First-principles data

We ran DD-PBE0 on HSE06 geometries on a substitutional Te atom neighboring a substitutional Zn atom (Te_Si–Zn_Si) in Si (charge +1, spin 1/2, about Cs symmetry, nucleus: Si with 4 Si at 2.36 to 2.37 Å, 2.36 Å from the atom with the most spin, mean of 2 alike) (remark: probably depends on the cell's size) and found that its atomic spin population (Voronoi partitioning) is 0.031 electrons.
We ran harmonic transition-state theory on optB88-vdW//rev-vdW-DF2 on the reaction AlH3(N(CH3)3)* → AlH2(N(CH3)3)* + H* on Al/Sc-terminated Al3Sc(111) precovered with 3.4 N(CH3)2 per nm² (1.16 nm² cell) (remark: the same calculation in rev-vdW-DF2 missed its lab check on clean surfaces' barriers; the layer rearranges into a higher form than its reference, and a lower one may exist; an adsorbed state may be short-lived; may be too fast, as any rise to the separated fragments isn't counted) and found that its log10(kf/s⁻¹) at 200 °C is 12.2, its log10(kf/s⁻¹) at 300 °C is 12.4 and its log10(kf/s⁻¹) at 400 °C is 12.5.
When GaEt3 adsorbed on bare GaAs(110) (coverage 0.74 per nm², reacted: split into GaC4H10 (on As) and C2H5 (on Ga), 1 Ga-C bond opened) is calculated with RPBE-D3//r²SCAN+rVV10 (remark: the same calculation in r2SCAN+rVV10 missed its lab check; other products may be lower), the reactive adsorption energy from the gas (negative if exothermic) is -1.42 eV.
We ran PBEsol on rescaled r²SCAN geometries on interstitial S (S_i) in Ta (space group P42/mnm, tetragonal) (H2S and H2 partial pressures of 1 bar each, compound formation neglected) (remark: not checked against measurements; beyond the dilute limit, so only a formal value) and found that its log₁₀ solubility of S (S/host atomic ratio) at 100 °C is 3.5, its log₁₀ solubility of S (S/host atomic ratio) at 400 °C is 0.5 and its log₁₀ solubility of S (S/host atomic ratio) at 800 °C is -0.8.
We ran r²SCAN+rVV10 on a surface Ni atom (bonded to 5 Si, and to Al of the adsorbate; 0.2 Å below the adsorbate-free surface's top heavy atom) beside intact adsorbed AlMe2(OiPr) on clean NiSi(010) surface (indexed in Pnma with b as the shortest axis) (adsorbate coverage of 0.44 per nm²) (remark: the thin slab distorts; the surface is metastable, as it has a lower form; at best metastable, as a reacted form is lower) and found that its d_min(Ni–Si) is 2.26 Å, its longest Ni-Si bond distance is 2.65 Å and its Ni–Al bond length to the adsorbate is 2.40 Å.
When an intermediate of the gas-phase ligand exchange Cu(P(CH3)3)(acac) + Al(CH3)3 → Cu(P(CH3)3)(CH3) + Al(acac)(CH3)2 (singlet, with both the old and the new bonds, off the path; acac: acetylacetonate) is calculated with ωB97X-D3(BJ), the scissile Cu–O bond distance is 2.05 Å, the Mayer bond order (MBO) of the Cu–O bond cleaved during the reaction is 0.47, the scissile Al–C bond distance is 2.05 Å, the Mayer bond order (MBO) of the Al–C bond cleaved during the reaction is 0.78, the r(Cu–C) for the bond made in the reaction is 2.22 Å and the Mayer bond order for the copper–carbon bond established in the course of the reaction is 0.37.
When the reaction GeH3* → GeH2* + H* (decomposition of an adsorbed fragment; the group's H moves to a surface Si atom that is three or more bonds from its site) at the two atoms of one dimer (Si-GeH3 and Ge-H) on Si(001) 2×1 surface without co-adsorbates (slab model with a 2.36 nm² lateral cell) is calculated with rev-vdW-DF2//r²SCAN+rVV10 (remark: r2SCAN+rVV10 missed its lab check on barriers; a bare dimer is flat rather than buckled in some state; a lower path may exist; a spin crossing wasn't calculated; a structure isn't fully relaxed; may be too high, as neighbouring dimers tilt alike at a saddle), the activation barrier is 0.82 eV and the backward reaction barrier is 0.30 eV.
When an O atom (bonded to 1 In and 2 Ga at 1.83 to 2.17 Å) in amorphous In-Ga oxide (In:Ga = 1:2) (defect-free, quenched sample 7) is calculated with HSE06 on r²SCAN geometries (remark: such values missed their lab check; a learned potential made the glass; the sign means little, as η is near 1), the ¹⁷O C_Q is 5.17 MHz.
We ran r²SCAN+rVV10 on Hf(NEtMe)4 adsorbed on fluorinated rutile SnO2(110), with 4.7 terminal F and 4.7 bridging F per nm² (coverage 0.58 per nm², intact) (remark: a lower structure may have been missed; at best metastable, as a reacted form is lower in r2SCAN+rVV10) and found that its Ec^nl contribution to E_ads is -0.96 eV.
When N on Se's site next to a vacancy of Se in zinc-blende ZnSe (space group F-43m) (charge +1, Cs symmetry, local vibrational mode: the 3rd highest of 4, mainly a stretch of Zn-N) is calculated with RPBE at r²SCAN's lattice (remark: the structure may be metastable in r2SCAN), the vibrational wavenumber in the harmonic approximation using a cell with 64 sites and a single k point is 490 cm⁻¹.
When the oxidative addition reaction NiCl2 + CH3CH2I → Ni(C2H5)Cl2I in the gas phase is calculated with ωB97X-D3(BJ), the entropy of activation along the spin-triplet route from free reactants at 298 K (1 bar standard state) is -149.1 J/(mol K) and the zero-point vibrational energy (ZPVE) contribution to the enthalpy of activation from the isolated reactants on the triplet surface is -0.9 kJ mol⁻¹.
We ran PBEsol ΔSCF on r²SCAN+rVV10 geometries on a surface O atom (bonded to Ga, and to Hf of the adsorbate; 0.5 Å below the adsorbate-free surface's top heavy atom) beside the adsorbed product of the step O-Hf(NMe2)3* + H2O → O-Hf(NMe2)2(OH)* + HNMe2 (earlier: Hf(NMe2)4 binds at O-H and loses NMe2 as HNMe2) on amorphous InGaZnO4 with 6.9 OH per nm² (coverage 0.86 per nm²) (remark: its lab check passed, but had no case like this; one small patch, and a learned potential made the glass; the surface is metastable, as it has a lower form; the product may have lower forms) and found that its O 1s core-level binding energy (CLBE, from the surface's pre-adsorption vacuum level, aligned to one measured peak) is 535.16 eV and its O 1s chemical shift referenced to the substrate's own O 1s line is 0.51 eV.
When a Ga atom (bonded to 5 O at 1.88 to 2.11 Å) in amorphous In-Ga mixed oxide with a molar In-to-Ga ratio of 1:5 (undefected host, quenched structure no. 4) is calculated with HSE06 on r²SCAN geometries (remark: such values missed their lab check; a learned potential made the glass), the ⁷¹Ga C_Q is -11.8 MHz.
When substitutional Si on the Y site neighboring a missing O atom (Si_Y–V_O) in cubic Y2O3 (space group Ia-3, cubic) (charge 0, spin 1/2, on the Y site with 6 O at a mean 2.28 Å, about C1 symmetry, nucleus: O with 4 Y at 2.24 to 2.31 Å, 3.48 Å from the atom with the most spin) is calculated with hybrid DFT (HSE06) (remark: this charge is never the stable one), the atomic p spin population ρp (PAW sphere) is 0.013 electrons.
When interstitial B at the coincidence interface of B20 CoSi(001) with Ta-terminated WC-type TaN(0001) (one solute atom per 1.54 nm², matched at 8:21 surface cells, rotated by 0°, TaN strained by -0.5% and -1.5%) is calculated with DFT (PBEsol) (remark: the same calculation in r2SCAN missed its lab check; an idealized interface, with no sites tried inside the TaN; the interface was relaxed in a higher electronic state; the conductor would break within itself first), the Rice-Wang ΔW_sep per solute, solute retained on the cleaved CoSi surface (< 0 embrittling) is 0.77 eV.
When CH3O(ads) on Rh(100) (slab area 1.16 × 10⁻¹⁴ cm² per cell) is calculated with rev-vdW-DF2, the average formation energy per adsorbate at a coverage of 0.9 nm⁻², relative to gas-phase CH4, H2O and H2 is 0.66 eV, the average formation energy per adsorbate at a coverage of 2.6 nm⁻², relative to gas-phase CH4, H2O and H2 is 0.68 eV, the average formation energy per adsorbate at a coverage of 4.3 nm⁻², relative to gas-phase CH4, H2O and H2 is 0.69 eV, the average formation energy per adsorbate at a coverage of 6.0 nm⁻², relative to gas-phase CH4, H2O and H2 is 0.70 eV, the average formation energy per adsorbate at a coverage of 6.9 nm⁻², relative to gas-phase CH4, H2O and H2 is 0.70 eV and the average formation energy per adsorbate at a coverage of 7.7 nm⁻², relative to gas-phase CH4, H2O and H2 is 0.80 eV.